L12 Ni3Ge in Pm-3m, in the Ni3Si lattice
functional: PBE
remark: doubtful
DOS near E_F (about ±0.2 eV): 0.453 states/eV per atom

Ru2NiAl in Fm-3m, pressure: 6 GPa
functional: PBE
DOS near E_F (about ±0.2 eV): 1.093 states/eV per atom
Fermi-surface average of v_F: 2.810 10⁵ m/s

SrHfNi2Sb2 in R3m
functional: PBEsol
DOS near E_F (about ±0.2 eV): 0.258 states/eV per atom

Mo2Ru2CN3 in P3m1
functional: PBE
DOS near E_F (about ±0.2 eV): 0.838 states/eV per atom

hexagonal GeSb2Te4 in R-3m, +5.4% shear deformation between [11-20] and [1-100]
functional: LAK
DOS near E_F (about ±0.2 eV): 0.358 states/eV per atom

PbBi5 in P-62m
functional: PBE+D3
remark: doubtful
DOS near E_F (about ±0.2 eV): 0.556 states/eV per atom

AgCuIn in P3m1
functional: PBEsol
DOS near E_F (about ±0.2 eV): 0.315 states/eV per atom

PbGe2C in P3m1
functional: LDA
DOS near E_F (about ±0.2 eV): 0.459 states/eV per atom
Fermi-surface average of v_F: 7.217 10⁵ m/s

MoSnS2Se2, ultrathin sheet, in the ZrSnS2Se2 lattice
functional: PBEsol
remark: doubtful
DOS near E_F (about ±0.2 eV): 0.412 states/eV per atom

NiHg in Pm-3m
functional: PBE
DOS near E_F (about ±0.2 eV): 0.653 states/eV per atom
Fermi-surface average of v_F: 4.957 10⁵ m/s

In in I-43d, (001) in-plane biaxial strain of -2%
functional: r2SCAN
remark: doubtful: the k-mesh, or the interpolation on it, may be too coarse
DOS near E_F (about ±0.2 eV): 0.466 states/eV per atom

NiSi in Pmmn
functional: PBEsol
DOS near E_F (about ±0.2 eV): 0.290 states/eV per atom
Fermi-surface average of v_F: 5.742 10⁵ m/s

cubic perovskite SrNbO3, -2.25% (001) biaxial strain, out-of-plane dimension fixed
functional: PBEsol
remark: doubtful
DOS near E_F (about ±0.2 eV): 0.221 states/eV per atom

TaW in P3m1
functional: PBEsol
DOS near E_F (about ±0.2 eV): 0.848 states/eV per atom

Ag6InSn in Pmm2
functional: r2SCAN
remark: doubtful
DOS near E_F (about ±0.2 eV): 0.308 states/eV per atom

CuSn3O4 in Pmm2, on the lattice of CdSn3O4
functional: r2SCAN+D3(BJ)
DOS near E_F (about ±0.2 eV): 0.252 states/eV per atom

AuAgCd2Pb2 in F222
functional: PBE+rVV10L
remark: doubtful
DOS near E_F (about ±0.2 eV): 0.372 states/eV per atom

TaNbN2 in Pmm2, pressure: 1.5 GPa
functional: AM05
DOS near E_F (about ±0.2 eV): 0.067 states/eV per atom

PbCrO3 in Pm-3m
functional: PBEsol+U
remark: not the ground state
DOS near E_F (about ±0.2 eV): 0.427 states/eV per atom
electron spin polarization in an energy window around E_F: 93.70 %
G_Hill: 57.36 GPa
E_Hill: 155.9 GPa
elastic stiffness c11: 220.9 GPa
elastic stiffness c12: 166.4 GPa

CuZnO2 in P4mm
functional: rVV10
DOS near E_F (about ±0.2 eV): 0.239 states/eV per atom
Fermi-surface average of v_F: 5.121 10⁵ m/s

Nb2CAs MAX phase, (0001) in-plane biaxial strain of -2.4%
functional: r2SCAN+rVV10
DOS near E_F (about ±0.2 eV): 0.367 states/eV per atom

HfZrNbSe6, ultrathin sheet
functional: revPBE
remark: doubtful
DOS near E_F (about ±0.2 eV): 0.497 states/eV per atom

SrCuSb in P63/mmc, uniaxial strain ε = +1% along [0001]
functional: PBE
remark: doubtful
DOS near E_F (about ±0.2 eV): 0.084 states/eV per atom

NbC in P-6m2
functional: PBEsol
DOS near E_F (about ±0.2 eV): 0.802 states/eV per atom
Fermi-surface average of v_F: 3.737 10⁵ m/s
energy relative to the rock-salt phase: 427.6 meV per atom

AuSiAs in F-43m, in the NiSiAs lattice
functional: r2SCAN
remark: doubtful
DOS near E_F (about ±0.2 eV): 0.109 states/eV per atom

CaCdPb in P-62m, uniaxial ε_[1-100] = +2%, ε_⊥ = 0
functional: LAK
DOS near E_F (about ±0.2 eV): 0.147 states/eV per atom

rutile WO2 in P42/mnm
functional: LDA
DOS near E_F (about ±0.2 eV): 0.297 states/eV per atom

FeCoPt in C2/m, +3% (100) biaxial strain, out-of-plane dimension fixed
functional: LDA
DOS near E_F (about ±0.2 eV): 1.022 states/eV per atom
electron spin polarization in an energy window around E_F: -60.71 %
largest on-site spin moment: 2.771 μ_B
E(ε) − E(0): 34.47 meV per atom
mean in-plane stress (negative in compression): 14.47 GPa

GdFe2 in F-43m
functional: PBEsol
DOS near E_F (about ±0.2 eV): 1.109 states/eV per atom
electron spin polarization in an energy window around E_F: -13.31 %
largest on-site spin moment: 6.995 μ_B

Cr3NiO6 in R3, in the Ti3NiO6 lattice
functional: PBE
remark: doubtful
DOS near E_F (about ±0.2 eV): 0.590 states/eV per atom
electron spin polarization in an energy window around E_F: 99.89 %

Fe3AlH in Pm-3m
functional: PBE
DOS near E_F (about ±0.2 eV): 0.666 states/eV per atom
electron spin polarization in an energy window around E_F: -80.81 %
largest on-site spin moment: 2.067 μ_B

Pt2Pd2GeSi3 in Pm
functional: PBE
DOS near E_F (about ±0.2 eV): 0.254 states/eV per atom